formula  space group  system  method  remark  result  measured
rock-salt SnAs  Fm-3m, #225  -  RPBE+D3  doubtful: it includes the strain energy of another functional's geometry  E_f -0.06 eV per atom  -
TaNbN  P4/nmm  (100) surface, 6.3 Å film  r²SCAN  -  DOS near EF (about ±0.2 eV) 0.697 states/eV per atom  -
Ti2C  R-3m  (11-20) surface, 6.2 Å film  GGA-PBE  -  WF 3.14 eV  -
Zn2GaAl3O8  Cm  neutral Al vacancy (site 2 of 3), 28-atom cell, from the pure elements  r²SCAN  doubtful: it includes the strain energy of another functional's geometry  E_f 11.41 eV  -
hexagonal TaWN2(11-20) surface  P-6m2, #187  d_slab = 8.7 Å  PET-OMAD-S (machine-learned potential)  -  specific surface energy 2.42 J/m^2  -
corundum-type Ga2O3(0001) surface  -  d_slab = 4.5 Å  PBE+D3  -  ionisation energy 6.25 eV  -
tetragonal BaScO2F  P4/mmm, #123  -  DFT-LDA  -  Voigt–Reuss–Hill shear modulus 83.97 GPa; modulus of elasticity (Hill average) 210.3 GPa; stiffness matrix element C11 281.4 GPa; stiffness matrix element C12 92.05 GPa; stiffness matrix element C13 62.49 GPa; stiffness matrix element C33 278.6 GPa  -
Ge  -  -  DFT-LDA  -  incompressibility 73 GPa  bulk modulus 77 GPa (experimental reference value)